First-principles data

compound; symmetry; case; method; calculated offset of the lowest direct gap above the band gap Eg in a free-standing single layer [eV]; single-layer E_vac − E_VBM (E_vac − EF for a metal) [eV]; work function difference ΔΦ between the two faces of a free-standing layer [eV]; calculated ΔEg (free-standing 1L − bulk) [eV]; isolated-layer net areal moment density m/A [μB per nm²]
B2F10H2Mg; No. 14; orbitals: B F H Mg; r²SCAN+rVV10; 0.00; 10.17; 0.00; 0.35; 0
CI2Y2; No. 166; -; r²SCAN+rVV10; 0.34; 5.36; 0.00; 0.05; 0
germanium monosulfide (GeS); No. 160; -; r²SCAN+rVV10; 0.23; 6.48; 0.53; 2.37; 0
Pd2SeS3; Cc; -; r²SCAN+rVV10; 0.39; 5.70; 0.22; 0.46; 0
ClPoY; No. 59; -; r²SCAN+rVV10; 0.52; 5.11; 0.00; 0.09; 0
ClIN2Ti2; No. 13; -; r²SCAN+rVV10; 0.00; 6.47; 0.00; 0.01; 0
metaboric acid (HBO2); No. 36; -; r²SCAN+rVV10; 0.00; 7.99; 0.00; -1.53; 0
LiHS·H2O; No. 36; -; optB86b-vdW; 0.00; 5.72; 0.00; 0.02; 0
indium oxybromide (InOBr); No. 59; -; optB86b-vdW; 0.08; 7.27; 0.00; 0.35; 0
BeClH; No. 14; -; r²SCAN+rVV10; 0.00; 7.79; 0.00; 0.12; 0
HgAl2Te4; C2/m; -; r²SCAN+rVV10; 0.12; 5.39; 0.00; 0.18; 0
AsTeCl; P63mc; -; r²SCAN+rVV10; 0.32; 6.39; 1.73; 0.68; 0
Li2AuTaTe4; I222; -; r²SCAN+rVV10; 0.24; 5.35; 0.00; 0.15; 0
AsGe2SbTe5; No. 156; -; r²SCAN+D4; 0.08; 4.75; 0.04; 0.27; 0
I2La2Sn; No. 166; -; r²SCAN+rVV10; 0.14; 4.63; 0.00; 0.03; 0
RbNaO; R-3m; -; vdW-DF3-opt2; 0.07; 2.03; 0.00; -0.58; 0
F4PbRa; No. 129; -; r²SCAN+rVV10; 0.50; 5.91; 0.00; 0.60; 0
HfOSe; No. 166; -; r²SCAN+rVV10; 0.40; 6.32; 0.00; 0.05; 0
Lu(OH)Br2; P-1; -; r²SCAN+D4; 0.07; 7.38; 0.00; 0.30; 0
1T'''-molybdenum(IV) sulfide; -; -; r²SCAN+D4; 0.00; 6.10; 0.13; 0.47; 0
orpiment (As2S3); P21/c; -; r²SCAN+D4; 0.17; 6.16; 0.00; 0.43; 0
F2Mg5O4; No. 164; -; vdW-DF3-opt2; 0.00; 7.87; 0.00; 0.11; 0
BiHfS6Ta; No. 146; -; r²SCAN+rVV10; 0.12; 6.60; 0.00; 0.33; 0
MoSeS; R-3m; -; r²SCAN+D4; 0.05; 5.84; 0.75; 1.35; 0